DFT results

formula	system	functional	remark	ΔE(H_i) relative to the most stable H state there [eV]
H diffusion along the coincidence interface of Rh(111) with bcc Ta(110)	matched at 6:5 surface cells, rotated by 19.5°, Ta strained by -0.4% and -2.4%	DFT (PBEsol)	the same calculation in r2SCAN missed its lab check; an idealized interface; the defect probably lies lower away from the interface	0.00